DFT results

Task: estimate the PW6B95-D3(BJ)//ωB97X-D3(BJ) result for the pre-reactive complex in the gas-phase reaction of RhCl(CO)2 with (CH3)3CNH2 forming Rh((CH3)3CNH)(CO)2 and HCl (spin-zero state) (remark: not checked against measurements).
Answer: enthalpy relative to the separated reactants at 298 K -165.1 kJ mol⁻¹

Q: What does r²SCAN-D4//ωB97X-D3(BJ) give for an intermediate of the gas-phase ligand exchange Ir(acac)(CO)2 + BCl3 → IrCl(CO)2 + BCl2OC(CH3)(CHC(CH3)(O)) (singlet, with both the old and the new bonds; acac: acetylacetonate) (remark: not checked against measurements)?
A: The enthalpy relative to the separated reactants at 298 K is -7.4 kJ mol⁻¹.

Task: estimate the PW6B95-D3(BJ)//ωB97X-D3(BJ) result for the gas-phase Ti(CH3)Cl3···BH3 adduct formed prior to ligand exchange to TiH(CH3)Cl2 and BH2Cl (spin-zero state) (remark: not checked against measurements).
Answer: enthalpy relative to the separated reactants at 298 K -147.7 kJ mol⁻¹

Q: What does PBE0-D3(BJ)//ωB97X-D3(BJ) give for the pre-reaction complex for the gas-phase abstraction reaction CrO2Cl2 + H → CrO2Cl + HCl (spin multiplicity 2) (remark: not checked against measurements)?
A: The enthalpy relative to the separated reactants at 298 K is -0.7 kJ mol⁻¹.

Task: estimate the ωB97M-V//ωB97X-D3(BJ) result for the reactant complex of the gas-phase protolysis WCl5 + CH3CH(CH3)OH → W(CH3CH(CH3)O)Cl4 + HCl (doublet) (remark: not checked against measurements; strong spin-orbit coupling is left out).
Answer: enthalpy relative to the separated reactants at 298 K -93.2 kJ mol⁻¹

Q: What does PBE0-D3(BJ)//ωB97X-D3(BJ) give for the product complex (PC) for the ligand exchange SiH2I2(g) + AlH3(g) → SiH3I(g) + AlH2I(g) (spin-zero state) (remark: not checked against measurements)?
A: The enthalpy relative to the separated reactants at 298 K is -116.0 kJ mol⁻¹.

Task: estimate the PW6B95-D3(BJ)//ωB97X-D3(BJ) result for the reactant complex of the gas-phase protolysis Cu(Me-amd) + HCl → CuCl + HMe-amd (singlet; HMe-amd: N,N'-dimethylacetamidine, Me-amd: N,N'-dimethylacetamidinate) (remark: not checked against measurements).
Answer: enthalpy relative to the separated reactants at 298 K -54.2 kJ mol⁻¹

Task: estimate the ωB97M-V//ωB97X-D3(BJ) result for the reactant complex of the gas-phase oxidative addition IrCl3 + SiH4 → IrH(SiH3)Cl3 (triplet) (remark: not checked against measurements; strong spin-orbit coupling is left out).
Answer: enthalpy relative to the separated reactants at 298 K -3.8 kJ mol⁻¹

Task: estimate the r²SCAN-D4//ωB97X-D3(BJ) result for the product complex of the gas-phase reaction Al(CH3CH(CH3)O)(CH3)2 + Si(OH)(NH2)3 → Al(OSi(NH2)3)(CH3)2 + CH3CH(CH3)OH (singlet; second reactant: a molecular model of a silanol on nitride; surface modeled: silicon nitride) (remark: not checked against measurements).
Answer: enthalpy relative to the separated reactants at 298 K -154.1 kJ mol⁻¹

Task: estimate the PBE0-D3(BJ)//ωB97X-D3(BJ) result for a gas-phase ligand-exchange intermediate (reactants HfF4 + SiH2Cl2, products HfHF3 + SiHCl2F) (singlet state, old and new bonds both present) (remark: not checked against measurements).
Answer: enthalpy relative to the separated reactants at 298 K 64.3 kJ mol⁻¹

Task: estimate the r²SCAN-D4//ωB97X-D3(BJ) result for an intermediate of the gas-phase oxidative addition Rh(C2H4)Cp + SiH2Cl2 → Rh(SiH2Cl)(C2H4)CpCl (singlet, both breaking and forming bonds present, off the reaction path) (remark: not checked against measurements).
Answer: enthalpy relative to the separated reactants at 298 K -72.7 kJ mol⁻¹

Q: What does PBE0-D3(BJ)//ωB97X-D3(BJ) give for the reactant complex of the gas-phase ligand exchange ZrCl4 + Zn(C2H5)2 → Zr(C2H5)Cl3 + Zn(C2H5)Cl (singlet) (remark: not checked against measurements)?
A: The enthalpy relative to the separated reactants at 298 K is -26.3 kJ mol⁻¹.